Simulation summary

r2SCAN+rVV10 gives the band of the symmetric N-C stretch of CH3 bonded to N (2 modes per cell) at the reacting site before the step O-Hf(C5H5)(NMe2)2* → O-HfH(C5H5)(NMe2)* + MeN=CH2 (earlier: HfCp(NMe2)3 binds at O-H and loses NMe2 as HNMe2) on hydroxylated α-cristobalite SiO2(101) (single silanols, 4.9 OH/nm²) (1.6 nm² surface cell) (remark: not checked against measurements) an IR intensity per cell with the field normal to the surface of 11 km/mol.